Pb2NaRbF6 (P4/mmm) by SevenNet-l3i5 (machine-learned potential) (remark: doubtful: it relaxed to a cell whose proportions differ from the given one's by over 8%) → lowest zone-centre optic mode frequency (negative when imaginary) -109.3 cm^-1
MoWO6 (P4mm), 4.5 GPa by PBE0@PBE → calculated VBM–CBM gap 2.43 eV
L10 PdCo by DFT-PBEsol → atomic volume 12.8 A^3/atom
Zr2CSn MAX phase (P63/mmc), +1.5% biaxial strain in the (0001) plane by DFT-PBE → mean density of states in a window of roughly ±0.2 eV centred on EF 0.387 states/eV per atom
MoS2 (molybdenum disulphide), free-standing 2D crystal, +0.8% in-plane uniaxial strain perpendicular to the shortest lattice vector by PET-OMAD-S (machine-learned potential) → lowest zone-centre optic mode frequency (negative when imaginary) 261.2 cm^-1
HfSi4C5 (R3m) by PET-OMat-S (machine-learned potential) → atomic volume 11.6 A^3/atom
CuFeSbAs (P3m1) by PET-OMat-S (machine-learned potential) → K0 91 GPa
BiSbTe2 (P3m1), +1.2% biaxial strain in the (0001) plane by PBE+D3(BJ) → E(ε) − E(0) 1.928 meV atom⁻¹, average in-plane stress (tensile positive) 0.794 GPa